DFT-PBE gives a gallium-for-silicon substitution (site 1 of 2) in HfO₈Si₂Zr [#82] (1 in 4) a largest on-site spin moment of 0.095 Bohr magnetons. DFT (LDA) gives a two-dimensional crystal of CdCl₄Mn [#12] (1 layer) a largest on-site spin moment of 4.301 Bohr magnetons. SCAN predicts that Cs2CuF6 [Fm-3m] has a largest on-site spin moment of 0.658 Bohr magnetons. DFT (LDA) gives a two-dimensional crystal of BiMnSbTe₄ [#160] (1 layer) a largest on-site spin moment of 4.562 Bohr magnetons. DFT-PBE predicts that a neutral vanadium antisite on the indium site in wolframite-type InO₄V [#13] (24-atom cell) (remark: doubtful) has a largest on-site spin moment of 0.750 Bohr magnetons. DFT-PBE predicts that the (110) surface of H4FeO2Cl2 [C2/m] (5.8 Å film) has a largest on-site spin moment of 3.568 Bohr magnetons. DFT-PBEsol predicts that a gallium-for-silicon substitution in O₄SiZn₂ [#122] (1 in 4) has a largest on-site spin moment of 0.104 Bohr magnetons. DFT-r2SCAN predicts that a tin-for-antimony substitution in stibiocolumbite (NbO₄Sb) (12.5% Sn) (remark: doubtful) has a largest on-site spin moment of 0.111 Bohr magnetons. DFT (LDA) predicts that a two-dimensional crystal of Cl₆FeGa [#146] (2 layers) has a largest on-site spin moment of 3.461 Bohr magnetons. WC predicts that CrNiO₄ [#63] has a largest on-site spin moment of 1.411 Bohr magnetons. WC gives a (100)-oriented O₄PV surface [#82] (7.9 Å film) a largest on-site spin moment of 1.925 Bohr magnetons. LDA+U predicts that a two-dimensional crystal of CdCl2-type Cl₂Co (1 layer) (remark: doubtful: the run may have ended in a false, metastable or unconverged electronic or spin state) has a largest on-site spin moment of 2.514 Bohr magnetons. PBEsol+U predicts that the (0001) surface of ilmenite NiTiO3 [R-3] (9.2 Å film) has a largest on-site spin moment of 1.648 Bohr magnetons. optB88-vdW gives a neutral Sb vacancy (site 1 of 2) in Al7P3As2Sb2 [R3m] (56-atom cell) a largest on-site spin moment of 0.207 Bohr magnetons. B3LYP gives Bi₂MnSe₂Te₂ [#1] a largest on-site spin moment of 4.385 Bohr magnetons. DFT (LDA) predicts that Al14GeP12As3 [Cm] (remark: doubtful) has a largest on-site spin moment of 0.000 Bohr magnetons. DFT-PBEsol predicts that a neutral vacancy on the bismuth sublattice (site 2 of 2) in Bi₂NiO₆Sn [#146] (30-atom cell) has a largest on-site spin moment of 1.475 Bohr magnetons. AM05 predicts that KLiMnO₂ [#12] has a largest on-site spin moment of 4.195 Bohr magnetons. PBE+U predicts that manganite (HMnO₂) has a largest on-site spin moment of 3.833 Bohr magnetons. DFT-r2SCAN gives As₂₄Ga₁₉GeIn₄ [#156] (remark: doubtful) a largest on-site spin moment of 0.046 Bohr magnetons. DFT-r2SCAN gives a (112̄0)-oriented MnSe₅Zn₄ surface [#160] (6.1 Å film) a largest on-site spin moment of 4.328 Bohr magnetons. PBE+D3(BJ) predicts that a two-dimensional crystal of CuO₃Si [#51] (2 layers) (remark: not the ground state) has a largest on-site spin moment of 0.652 Bohr magnetons. DFT (LDA) gives N substituting for O (site 6 of 6) in TaNbO5 [P2/m] (5% N) (remark: doubtful) a largest on-site spin moment of 0.243 Bohr magnetons. r2SCAN+D3(BJ) gives a sheet of MnBi2Te4 [R-3m] (1 layer) a largest on-site spin moment of 4.378 Bohr magnetons.